First-principles data

Compound  Space group  Case  Functional  Unit cell dimension a [angstrom]  b lattice parameter [angstrom]  c lattice constant [angstrom]  D<sub>calc</sub> [g cm⁻³]  Mean distance to the closest neighbouring atom [angstrom]  Shortest center-to-vertex distance in the Cd coordination polyhedron [angstrom]
ZnCd<sub>3</sub>Te<sub>2</sub>Se<sub>2</sub>  Cmm2, no. 35  under uniaxial strain of -0.75% in the [010] direction  LDA  8.628  8.626  6.131  5.937  2.557  2.625